Calculated properties

1. Na2PbHf3O8 [R3m, rhombohedral]: r2SCAN shifted to the HSE06 gap refractive index at 589 nm (across c) 2.02, refractive index at 589 nm (along c) 1.90
2. Cs3BiF7 [Cm, monoclinic]: r2SCAN shifted to the HSE06 gap refractive index at 589 nm (at 14° from a) 1.56, refractive index at 589 nm (at 55° from c) 1.58, refractive index at 589 nm (along b) 1.59
3. NaSiON [Pca21, orthorhombic]: r2SCAN shifted to the HSE06 gap refractive index at 589 nm (along a) 1.73, refractive index at 589 nm (along b) 1.71, refractive index at 589 nm (along c) 1.74
4. Sr2CaAsCl3 [P4/mmm, tetragonal]: r2SCAN+rVV10 shifted to the HSE06 gap refractive index at 589 nm (across c) 2.16, refractive index at 589 nm (along c) 2.24
5. K3Cd2SbO6 [C2/m]: r2SCAN shifted to the HSE06 gap refractive index at 589 nm (perpendicular to the ab plane) 1.84, refractive index at 589 nm (along b) 1.92, refractive index at 589 nm (along a) 1.92
6. Rb2NaBi [P63/mmc, hexagonal]: r2SCAN+rVV10 shifted to the HSE06 gap refractive index at 589 nm (across c) 3.06, refractive index at 589 nm (along c) 3.20
7. CsLiS [P4/nmm, tetragonal]: r2SCAN+rVV10 shifted to the HSE06 gap refractive index at 589 nm (across c) 2.06, refractive index at 589 nm (along c) 2.05
8. CsLiCu2Cl4 [I222, orthorhombic]: r2SCAN+rVV10 shifted to the HSE06 gap refractive index at 589 nm (along a) 1.74, refractive index at 589 nm (along b) 1.72, refractive index at 589 nm (along c) 1.75
9. NaLaP2O7 [Pnma, orthorhombic]: r2SCAN shifted to the HSE06 gap refractive index at 589 nm (along a) 1.63, refractive index at 589 nm (along b) 1.65, refractive index at 589 nm (along c) 1.64
10. Pb4MgTi2WO12 [I4/mmm, tetragonal]: r2SCAN shifted to the HSE06 gap refractive index at 589 nm (across c) 2.61, refractive index at 589 nm (along c) 2.59
11. Cd2Sn3O8 [C2/m, monoclinic]: r2SCAN shifted to the HSE06 gap refractive index at 589 nm (at 28° from a) 1.95, refractive index at 589 nm (at 11° from c) 1.98, refractive index at 589 nm (along b) 1.99
12. NaTlTeCl6 [P-31c, trigonal]: r2SCAN+rVV10 shifted to the HSE06 gap refractive index at 589 nm (across c) 2.17, refractive index at 589 nm (along c) 2.19
13. Al4C2SeS [I-4, tetragonal]: r2SCAN shifted to the HSE06 gap refractive index at 589 nm (across c) 2.61, refractive index at 589 nm (along c) 2.54
14. MgInAlF6 [P312, trigonal]: r2SCAN shifted to the HSE06 gap refractive index at 589 nm (across c) 1.58, refractive index at 589 nm (along c) 1.55
15. C16H10Br2O3 [P-1, triclinic]: r2SCAN+rVV10 shifted to the HSE06 gap refractive index at 589 nm (at 25° from c) 1.75, refractive index at 589 nm (at 44° from a) 1.83, refractive index at 589 nm (at 47° from b) 2.26
16. SiOCl2 [P-1, triclinic]: r2SCAN+rVV10 shifted to the HSE06 gap refractive index at 589 nm (at 16° from c) 1.59, refractive index at 589 nm (at 24° from b) 1.60, refractive index at 589 nm (at 35° from a) 1.69
17. francium peroxide (Fr2O2) [Immm, orthorhombic]: r2SCAN+rVV10 shifted to the HSE06 gap refractive index at 589 nm (along a) 1.83, refractive index at 589 nm (along b) 1.90, refractive index at 589 nm (along c) 1.83
18. KNpH2Cl8 [P-1, triclinic]: r2SCAN+rVV10 shifted to the HSE06 gap refractive index at 589 nm (at 41° from b) 1.78, refractive index at 589 nm (at 35° from a) 1.85, refractive index at 589 nm (at 17° from c) 1.88
19. Tl3PrSm2Se6 [C2/m, monoclinic]: r2SCAN+rVV10 shifted to the HSE06 gap refractive index at 589 nm (along b) 3.00, refractive index at 589 nm (along a) 3.00, refractive index at 589 nm (perpendicular to the ab plane) 3.06
20. YOsH5 [Cmcm, orthorhombic]: r2SCAN shifted to the HSE06 gap refractive index at 589 nm (along a) 2.75, refractive index at 589 nm (along b) 2.75, refractive index at 589 nm (along c) 3.23
21. SrFePuO6 [P-31c, trigonal]: r2SCAN+U shifted to the HSE06 gap refractive index at 589 nm (across c) 2.48, refractive index at 589 nm (along c) 2.15
22. CeMgN2 [Pnma, orthorhombic]: r2SCAN shifted to the HSE06 gap refractive index at 589 nm (along a) 3.70, refractive index at 589 nm (along b) 4.32, refractive index at 589 nm (along c) 4.37
23. UBrClF [R3m]: r2SCAN+rVV10 shifted to the HSE06 gap refractive index at 589 nm (across c) 1.99, refractive index at 589 nm (along c) 1.90
24. potassium trithionate (K2S3O6) [Pnma, orthorhombic]: r2SCAN shifted to the HSE06 gap refractive index at 589 nm (along a) 1.71, refractive index at 589 nm (along b) 1.60, refractive index at 589 nm (along c) 1.69; vs measured: refractive index = 1.602 (K5_1 type, at 589 nm, greatest principal value), refractive index = 1.5641 (K5_1 type, at 589 nm, middle principal value)
25. Cs2InAlSe4 [C2, monoclinic]: r2SCAN+rVV10 shifted to the HSE06 gap refractive index at 589 nm (nearly perpendicular to the bc plane) 2.13, refractive index at 589 nm (along b) 2.14, refractive index at 589 nm (at 3° from c) 2.26
26. CsRbHfO3 [C2/c]: r2SCAN shifted to the HSE06 gap refractive index at 589 nm (along a) 1.75, refractive index at 589 nm (perpendicular to the ab plane) 1.80, refractive index at 589 nm (along b) 1.81
27. LiCrHfS4 [Imma, orthorhombic]: r2SCAN shifted to the HSE06 gap refractive index at 589 nm (along a) 2.95, refractive index at 589 nm (along b) 3.11, refractive index at 589 nm (along c) 2.95
28. CaMg2SnCl8 [P2/m]: r2SCAN+rVV10 shifted to the HSE06 gap refractive index at 589 nm (at 40° from c) 1.90, refractive index at 589 nm (at 39° from a) 1.91, refractive index at 589 nm (along b) 1.92
29. PbGaBrCl2 [P21/m, monoclinic]: r2SCAN shifted to the HSE06 gap+SOC refractive index at 589 nm (along b) 2.19, refractive index at 589 nm (at 40° from a) 2.19, refractive index at 589 nm (at 26° from c) 2.22
30. bromine (Br) [Cmce, orthorhombic]: r2SCAN+rVV10 shifted to the HSE06 gap refractive index at 589 nm (along a) 1.70, refractive index at 589 nm (along b) 2.85, refractive index at 589 nm (along c) 3.69
31. Ce3Ti2N6 [I4/mmm, tetragonal]: r2SCAN shifted to the HSE06 gap refractive index at 589 nm (across c) 3.34, refractive index at 589 nm (along c) 3.16
32. Rb3MnF7 [P4/mbm]: r2SCAN+U shifted to the HSE06 gap refractive index at 589 nm (across c) 1.54, refractive index at 589 nm (along c) 1.55